Computed values

| compound | symmetry | case | functional | remark | result |
|---|---|---|---|---|---|
| BaSrZn2Si2 | #164 | - | r2SCAN | - | formation enthalpy -0.49 eV per atom |
| GaAl3P3Sb | Cm | -2% uniaxial strain along [010] | GFN1-xTB (tight binding) | - | strain energy 2.795 meV per atom; uniaxial stress σ (positive in tension) -2.030 GPa |
| Sc2PN | #123 | under 3 GPa | HSE06 | without LO-TO splitting | maximum zone-center phonon frequency (no LO-TO splitting) 466 cm-1 |
| ordered InAs0.4Sb0.6 | #160 | - | optB86b-vdW | doubtful: it includes the strain energy of another functional's geometry | formation enthalpy -0.08 eV per atom |
| Nb7Mo | #123 | - | optB88-vdW | - | D(E) averaged from about 0.2 eV below to about 0.2 eV above EF 1.346 states/eV per atom |
| LaBiGa2O6 | #146 | - | CAM-B3LYP+SOC | - | calculated E_gap 6.80 eV |
| ordered SrBr0.75Cl1.25 | #6 | +3.6% [100]/[010] shear strain | r2SCAN | - | frequency of the lowest Γ-point optical mode (negative values denote imaginary frequencies) 30.73 cm-1; mean high-frequency relative permittivity 2.760; n_avg (long-wavelength limit, mean over directions) 1.661 |
| Ag2Bi2O2SSe | P4mm | - | r2SCAN | - | me* 0.23 m₀ |
| Ba2BN2Br | R-3m | - | HSE06 | - | calculated minimum direct energy gap 3.917 eV |
| Zr3MoRh2 | P4/mmm | - | PBEsol | - | ρ0λ within the basal plane 10.66 10⁻¹⁶ Ω m²; out-of-plane (c-axis) ρλ product 15.48 10⁻¹⁶ Ω m²; ν_VRH 0.367; longitudinal sound speed in the polycrystalline material 5.169 km/s; speed of sound (shear waves, polycrystal) 2.372 km/s; Debye temperature (elastic) 306.7 K |
| Cd2AlBiO6 | #146 | - | MACE-MPA-0 (machine-learned potential) | without LO-TO splitting | maximum zone-center phonon frequency (no LO-TO splitting) 588 cm-1 |
| LaLuNb2O8 | #82 | - | HSE06 | - | volume per atom 13.0 Å³ per atom |
| AgCuAl2Te4 | #121 | - | r2SCAN | - | me* 0.14 m₀ |
| La2PdIrIn4 | Amm2 | - | HSE12+SOC | - | calculated E_gap 0.00 eV |
| MgCuP | #216 | - | PET-OMAD-S (machine-learned potential) | - | frequency of the lowest Γ-point optical mode (negative values denote imaginary frequencies) 127.5 cm-1 |
| CsRbPtH2 | #160 | - | MACE-MPA-0+D3(BJ) (machine-learned potential) | - | elastic stiffness constant C44 3.71 GPa; ν_VRH 0.367; longitudinal sound speed in the polycrystalline material 2.072 km/s; speed of sound (shear waves, polycrystal) 0.949 km/s; Debye temperature (elastic) 103.6 K |
| Li2Zn2AsP | #8 | under uniaxial strain of +2.4% in the [100] direction | r2SCAN | without LO-TO splitting | maximum zone-center phonon frequency (no LO-TO splitting) 346 cm-1 |
| Li2Ca2SbBi | #187 | - | HSE06 | - | calculated minimum direct energy gap 1.621 eV |
| TiNbCN | #99 | - | HSE06 | - | D(E) averaged from about 0.2 eV below to about 0.2 eV above EF 0.347 states/eV per atom |
| V3P | #223 | - | SevenNet-0 (machine-learned potential) | - | frequency of the lowest Γ-point optical mode (negative values denote imaginary frequencies) 138.6 cm-1 |
| Ba2Ag2SeTeF2 | #99 | (100) in-plane biaxial strain of -1.5% | HSE06 | - | frequency of the lowest Γ-point optical mode (negative values denote imaginary frequencies) 47.85 cm-1 |
| Cu2VS4 | P-42m | +2.4% biaxial strain in the (001) plane | LDA | - | D(E) averaged from about 0.2 eV below to about 0.2 eV above EF 0.711 states/eV per atom; strain energy 7.800 meV per atom; average in-plane stress (σxx + σyy)/2 (tensile > 0) 2.648 GPa |
| FeB-type hafnium monosilicide | - | - | PET-OMAD-S (machine-learned potential) | - | polycrystalline shear modulus in the Voigt-Reuss-Hill approximation 84.93 GPa; Young's modulus (Voigt–Reuss–Hill average) 212.9 GPa; ν_VRH 0.253; longitudinal sound speed in the polycrystalline material 5.007 km/s; speed of sound (shear waves, polycrystal) 2.878 km/s; Debye temperature (elastic) 372.1 K |
| Ca2Bi2AlBO8 | #8 | - | r2SCAN | - | formation enthalpy -2.38 eV per atom |